[DFT (r2SCAN)] Hf6Fe16Si7 (Fm-3m): E_form = -0.40 eV per atom
[DFT (r2SCAN)] beryllium indium sulfide (BeIn2S4) (#121): volume = 22.8 Å^3/atom
[r2SCAN+rVV10] Ag2BeSiTe4 (#82): magnetic moment per atom = 0.00 μB/atom
[DFT (r2SCAN)] Zr3Pd4Bi4 (P-43m): E_form = -0.57 eV per atom
[r2SCAN+rVV10] lead tin telluride (Pb3SnTe4) (#166): incompressibility = 45 GPa
[DFT (r2SCAN)] Ta2ReOs intermetallic (#225), (331) surface: work function = 4.43 eV
[r2SCAN+rVV10] Ag2MgSiTe4 (#121): volume = 30.8 Å^3/atom
[DFT (r2SCAN)] Zn2Sn2Sb3N (C2), (001) surface: specific surface energy = 0.37 J m⁻²
[r2SCAN+rVV10] LiSSb (#129): crystallographic density Dx = 3.93 g/cm3, E_compound − E_competing phases = 39 meV/atom, atomisation energy per atom = 3.32 eV per atom, density of states at the Fermi energy = 0.08 per eV per atom
[DFT (r2SCAN)] HfZrO4 (P21), (111) surface (remark: may be polar): specific surface energy = 1.59 J m⁻²
[hybrid DFT (HSE06)] scheelite-type F4LiSc: computed smallest direct band-gap energy Eg,dir = 8.88 eV
[G₀W₀@r2SCAN (with r2SCAN's spin-orbit coupling added)] CaLa2Te4 (I-42d): minimum vertical band gap from one-shot GW with spin-orbit coupling = 1.99 eV, computed G0W0+SOC direct–fundamental gap difference = 0.02 eV